Simulation summary

[PBEsol on r2SCAN geometries] W at an Ir site in a-Ir45Ta55, mean over sites (remark: the same calculation in r2SCAN missed its lab check; a learned potential made the glass; only 2 sites gave a value; sites were chosen for an easy hop of the host's atom): ΔQ relative to Ir self-diffusion (ΔEm − Eb, vacancy mechanism, Eb > 0 for attraction) = 0.07 eV